{"compound": "amorphous SiO2 with 4.1×10¹⁴ OH/cm²", "system": "bis(cyclopentadienyl)dimethylhafnium adsorbed on a full inhibitor layer of acetic acid (bound by AcOH + OH* → C2H3O2* + H2O; 3.4 per nm²), surface cell area 1.45 nm², p = 10 Pa", "method": "transition-state theory on r2SCAN+rVV10", "remark": "not checked against measurements; one patch of a glass that a learned potential made; the slab has a lower form; with estimated vibrations", "common logarithm of the fraction of sites occupied by the intact molecule at equilibrium at 250 °C, disregarding reactions": -7.1}